Task: estimate the r2SCAN+rVV10 result for CrClBr2 in C2/m (remark: doubtful).
Answer: CBM effective mass 1.79 m_e

Q: What does HSE06 hybrid DFT give for the (100) facet of tetragonal EuGa₂Al₂ in I4/mmm, #139 (6.3 Å slab)?
A: The calculated Eg is 0.0 eV.

Q: What does HSE06 hybrid DFT give for the (100) facet of tetragonal CaPt₂AlGe in P4/nmm, #129 (4.1 Å slab) (remark: doubtful)?
A: The near-Fermi-level density of states (DOS, window half-width ≈ 0.2 eV) is 0.336 states/eV per atom.

Q: What does PET-OMat-S (machine-learned potential) give for a neutral Mo vacancy (site 5 of 5) in TaWMo5 in I4mm (35-atom cell, from the pure elements)?
A: The energy of formation is 3.3 eV.